According to r2SCAN+rVV10, a film of rhombohedral RbTbSe2(10-14) on rhombohedral Al2O3(0001) has a work of separation of 1.16 J/m², a shortest distance across of 2.40 Å and an interface dipole of -0.221 eV.